DFT results

| formula | space group | system | theory | remark | result |
|---|---|---|---|---|---|
| Sr2Pd3P3 | #71 | electrons in the conduction band | r²SCAN + SOC | The undoped crystal's own electrons and holes change the coefficient by 10 μV/K or more up to 10²¹ per cm³ at 300 K, up to 10²¹ at 600 K and up to 10²¹ at 900 K, and the second set's often at heavier doping and lower temperature too. Those values hang on the overlap, and on giving electrons and holes the same relaxation time. r2SCAN can close a real gap | 300 K Seebeck coefficient when doped to 1e+18 carriers per cubic centimeter 0 uV/K; 300 K Seebeck coefficient when doped to 1e+19 carriers per cubic centimeter 0 uV/K; 300 K Seebeck coefficient when doped to 1e+20 carriers per cubic centimeter 0 uV/K; 300 K Seebeck coefficient when doped to 1e+21 carriers per cubic centimeter -1 uV/K |
| CaGa2S4 (calcium gallium sulfide) | #66 | electrons in the conduction band | r²SCAN + SOC | - | 300 K Seebeck coefficient when doped to 1e+21 carriers per cubic centimeter -37 uV/K |
| CaPtGe2 | Immm | electrons | r²SCAN + SOC | The undoped crystal's own electrons and holes change the coefficient by 10 μV/K or more up to 10²⁰ per cm³ at 300 K, up to 10²¹ at 600 K and up to 10²¹ at 900 K, and the second set's often at heavier doping and lower temperature too. Those values hang on the overlap, and on giving electrons and holes the same relaxation time. HSE06 gives these bands no gap | 300 K Seebeck coefficient when doped to 1e+20 carriers per cubic centimeter -7 uV/K |
| 6H-zinc monosulfide | - | valence-band holes | HSE06 + SOC | - | 300 K Seebeck coefficient when doped to 1e+18 carriers per cubic centimeter 547 uV/K; 300 K Seebeck coefficient when doped to 1e+19 carriers per cubic centimeter 352 uV/K; 300 K Seebeck coefficient when doped to 1e+21 carriers per cubic centimeter 58 uV/K |
| SrP8N14 | #63 | valence-band holes | HSE06 + SOC | - | 300 K Seebeck coefficient when doped to 1e+18 carriers per cubic centimeter 621 uV/K; 300 K Seebeck coefficient when doped to 1e+19 carriers per cubic centimeter 424 uV/K; 300 K Seebeck coefficient when doped to 1e+20 carriers per cubic centimeter 233 uV/K; 300 K Seebeck coefficient when doped to 1e+21 carriers per cubic centimeter 73 uV/K |
| Rb2TiF6 (rubidium hexafluorotitanate(IV)) | #186 | valence-band holes | HSE06 + SOC | The holes are so heavy that they may hop rather than move in bands, which the calculation assumes | 300 K Seebeck coefficient when doped to 1e+18 carriers per cubic centimeter 860 uV/K; 300 K Seebeck coefficient when doped to 1e+19 carriers per cubic centimeter 662 uV/K; 300 K Seebeck coefficient when doped to 1e+20 carriers per cubic centimeter 464 uV/K; 300 K Seebeck coefficient when doped to 1e+21 carriers per cubic centimeter 267 uV/K |
| Bi2Te3-type indium sesquitelluride | - | electrons in the conduction band | HSE06 + SOC | - | 300 K Seebeck coefficient when doped to 1e+18 carriers per cubic centimeter 8 uV/K; 300 K Seebeck coefficient when doped to 1e+19 carriers per cubic centimeter 8 uV/K; 300 K Seebeck coefficient when doped to 1e+20 carriers per cubic centimeter 8 uV/K; 300 K Seebeck coefficient when doped to 1e+21 carriers per cubic centimeter -6 uV/K |
| Rb3CuO2 | #14 | electrons in the conduction band | HSE06 + SOC | - | 300 K Seebeck coefficient when doped to 1e+21 carriers per cubic centimeter -21 uV/K |
| Ba3ScTe5 | #193 | valence-band holes | r²SCAN + SOC | The undoped crystal's own electrons and holes change the coefficient by 10 μV/K or more up to 10²⁰ per cm³ at 300 K, up to 10²¹ at 600 K and up to 10²¹ at 900 K, and the second set's often at heavier doping and lower temperature too. Those values, of which some even have their sign reversed, hang on the overlap, and on giving electrons and holes the same relaxation time. r2SCAN can close a real gap. HSE06 gives these bands no gap | 300 K Seebeck coefficient when doped to 1e+18 carriers per cubic centimeter -3 uV/K; 300 K Seebeck coefficient when doped to 1e+19 carriers per cubic centimeter -3 uV/K; 300 K Seebeck coefficient when doped to 1e+20 carriers per cubic centimeter -3 uV/K; 300 K Seebeck coefficient when doped to 1e+21 carriers per cubic centimeter 0 uV/K |
| CuCoZrS4 | Imma | electrons | HSE06 + SOC | - | 300 K Seebeck coefficient when doped to 1e+18 carriers per cubic centimeter -382 uV/K; 300 K Seebeck coefficient when doped to 1e+19 carriers per cubic centimeter -203 uV/K; 300 K Seebeck coefficient when doped to 1e+20 carriers per cubic centimeter -111 uV/K; 300 K Seebeck coefficient when doped to 1e+21 carriers per cubic centimeter -55 uV/K |
| BaCaAlF7 | #13 | valence-band holes | HSE06 + SOC | The holes are so heavy that they may hop rather than move in bands, which the calculation assumes | 300 K Seebeck coefficient when doped to 1e+18 carriers per cubic centimeter 750 uV/K; 300 K Seebeck coefficient when doped to 1e+19 carriers per cubic centimeter 552 uV/K; 300 K Seebeck coefficient when doped to 1e+20 carriers per cubic centimeter 353 uV/K; 300 K Seebeck coefficient when doped to 1e+21 carriers per cubic centimeter 147 uV/K |
| NaScSi2O6 pyroxene | - | electrons in the conduction band | HSE06 + SOC | The electrons are so heavy that they may hop rather than move in bands, which the calculation assumes | 300 K Seebeck coefficient when doped to 1e+18 carriers per cubic centimeter -751 uV/K; 300 K Seebeck coefficient when doped to 1e+19 carriers per cubic centimeter -553 uV/K; 300 K Seebeck coefficient when doped to 1e+20 carriers per cubic centimeter -356 uV/K; 300 K Seebeck coefficient when doped to 1e+21 carriers per cubic centimeter -171 uV/K |
| magnetoplumbite-type strontium dodecaaluminate | - | electrons in the conduction band | r²SCAN + SOC | - | 300 K Seebeck coefficient when doped to 1e+18 carriers per cubic centimeter -391 uV/K; 300 K Seebeck coefficient when doped to 1e+19 carriers per cubic centimeter -202 uV/K; 300 K Seebeck coefficient when doped to 1e+20 carriers per cubic centimeter -64 uV/K |
| LaAgTeS | #166 | electrons in the conduction band | HSE06 + SOC | - | 300 K Seebeck coefficient when doped to 1e+18 carriers per cubic centimeter -581 uV/K; 300 K Seebeck coefficient when doped to 1e+19 carriers per cubic centimeter -383 uV/K; 300 K Seebeck coefficient when doped to 1e+20 carriers per cubic centimeter -188 uV/K; 300 K Seebeck coefficient when doped to 1e+21 carriers per cubic centimeter -59 uV/K |
| Y3Rh9Sn3Si2 | #189 | electrons in the conduction band | HSE06 + SOC | - | 300 K Seebeck coefficient when doped to 1e+18 carriers per cubic centimeter -4 uV/K; 300 K Seebeck coefficient when doped to 1e+19 carriers per cubic centimeter -4 uV/K; 300 K Seebeck coefficient when doped to 1e+20 carriers per cubic centimeter -5 uV/K |
| anorpiment (arsenious sulfide) | #2 | electrons in the conduction band | r²SCAN + SOC | - | 300 K Seebeck coefficient when doped to 1e+21 carriers per cubic centimeter -48 uV/K |
| SO3 (sulfur(VI) oxide) | #14 | electrons in the conduction band | r²SCAN + SOC | - | 300 K Seebeck coefficient when doped to 1e+21 carriers per cubic centimeter -25 uV/K |
| In6S7 (hexaindium heptasulfide) | #11 | valence-band holes | HSE06 + SOC | - | 300 K Seebeck coefficient when doped to 1e+21 carriers per cubic centimeter 15 uV/K |
| KCuThS3 | #63 | electrons in the conduction band | HSE06 + SOC | - | 300 K Seebeck coefficient when doped to 1e+21 carriers per cubic centimeter -34 uV/K |
| ScGaF6 | Fm-3m | electrons | HSE06 + SOC | - | 300 K Seebeck coefficient when doped to 1e+18 carriers per cubic centimeter -662 uV/K; 300 K Seebeck coefficient when doped to 1e+19 carriers per cubic centimeter -468 uV/K; 300 K Seebeck coefficient when doped to 1e+20 carriers per cubic centimeter -301 uV/K; 300 K Seebeck coefficient when doped to 1e+21 carriers per cubic centimeter -215 uV/K |
| Ba3SrBi2O9 | #164 | valence-band holes | HSE06 + SOC | - | 300 K Seebeck coefficient when doped to 1e+18 carriers per cubic centimeter 748 uV/K; 300 K Seebeck coefficient when doped to 1e+19 carriers per cubic centimeter 550 uV/K; 300 K Seebeck coefficient when doped to 1e+20 carriers per cubic centimeter 354 uV/K; 300 K Seebeck coefficient when doped to 1e+21 carriers per cubic centimeter 170 uV/K |
| CsGaS2-mC16 | #15 | electrons in the conduction band | HSE06 + SOC | - | 300 K Seebeck coefficient when doped to 1e+20 carriers per cubic centimeter -186 uV/K |
| Bi3Te2S | #164 | electrons in the conduction band | HSE06 + SOC | - | 300 K Seebeck coefficient when doped to 1e+18 carriers per cubic centimeter 66 uV/K; 300 K Seebeck coefficient when doped to 1e+19 carriers per cubic centimeter 36 uV/K; 300 K Seebeck coefficient when doped to 1e+21 carriers per cubic centimeter -24 uV/K |
| Pb4TiO6 | #9 | electrons in the conduction band | r²SCAN + SOC | - | 300 K Seebeck coefficient when doped to 1e+21 carriers per cubic centimeter -38 uV/K |
| Ba5Bi2O10 | #9 | valence-band holes | r²SCAN + SOC | The holes are so heavy that they may hop rather than move in bands, which the calculation assumes | 300 K Seebeck coefficient when doped to 1e+18 carriers per cubic centimeter 765 uV/K; 300 K Seebeck coefficient when doped to 1e+19 carriers per cubic centimeter 567 uV/K; 300 K Seebeck coefficient when doped to 1e+20 carriers per cubic centimeter 368 uV/K; 300 K Seebeck coefficient when doped to 1e+21 carriers per cubic centimeter 165 uV/K |
| LaZr2F11 | #72 | electrons in the conduction band | HSE06 + SOC | - | 300 K Seebeck coefficient when doped to 1e+18 carriers per cubic centimeter -686 uV/K; 300 K Seebeck coefficient when doped to 1e+19 carriers per cubic centimeter -487 uV/K; 300 K Seebeck coefficient when doped to 1e+20 carriers per cubic centimeter -290 uV/K; 300 K Seebeck coefficient when doped to 1e+21 carriers per cubic centimeter -104 uV/K |
| Sb3SeS3 | #2 | valence-band holes | r²SCAN + SOC | The undoped crystal's own electrons and holes change the coefficient by 10 μV/K or more up to 10²¹ per cm³ at 300 K, up to 10²¹ at 600 K and up to 10²¹ at 900 K, and the second set's often at heavier doping and lower temperature too. Those values, of which some even have their sign reversed, hang on the overlap, and on giving electrons and holes the same relaxation time. r2SCAN can close a real gap. HSE06 gives these bands no gap | 300 K Seebeck coefficient when doped to 1e+21 carriers per cubic centimeter -4 uV/K |
| Ag2CdO4 | #88 | valence-band holes | HSE06 + SOC | The holes are so heavy that they may hop rather than move in bands, which the calculation assumes | 300 K Seebeck coefficient when doped to 1e+18 carriers per cubic centimeter 807 uV/K; 300 K Seebeck coefficient when doped to 1e+19 carriers per cubic centimeter 609 uV/K; 300 K Seebeck coefficient when doped to 1e+20 carriers per cubic centimeter 411 uV/K; 300 K Seebeck coefficient when doped to 1e+21 carriers per cubic centimeter 215 uV/K |
| As2Se3 (diarsenic triselenide) | #2 | electrons in the conduction band | HSE06 + SOC | - | 300 K Seebeck coefficient when doped to 1e+21 carriers per cubic centimeter -29 uV/K |
| half-Heusler VRuSb | F-43m | electrons | HSE06 + SOC | - | 300 K Seebeck coefficient when doped to 1e+18 carriers per cubic centimeter -633 uV/K; 300 K Seebeck coefficient when doped to 1e+19 carriers per cubic centimeter -435 uV/K; 300 K Seebeck coefficient when doped to 1e+20 carriers per cubic centimeter -242 uV/K; 300 K Seebeck coefficient when doped to 1e+21 carriers per cubic centimeter -91 uV/K |
| Lu2O3 (lutetium sesquioxide) | #167 | valence-band holes | HSE06 + SOC | - | 300 K Seebeck coefficient when doped to 1e+18 carriers per cubic centimeter 818 uV/K; 300 K Seebeck coefficient when doped to 1e+19 carriers per cubic centimeter 620 uV/K; 300 K Seebeck coefficient when doped to 1e+20 carriers per cubic centimeter 422 uV/K; 300 K Seebeck coefficient when doped to 1e+21 carriers per cubic centimeter 231 uV/K |
| YLF (lithium yttrium tetrafluoride) | - | electrons in the conduction band | HSE06 + SOC | - | 300 K Seebeck coefficient when doped to 1e+18 carriers per cubic centimeter -435 uV/K; 300 K Seebeck coefficient when doped to 1e+19 carriers per cubic centimeter -244 uV/K; 300 K Seebeck coefficient when doped to 1e+20 carriers per cubic centimeter -95 uV/K; 300 K Seebeck coefficient when doped to 1e+21 carriers per cubic centimeter -54 uV/K |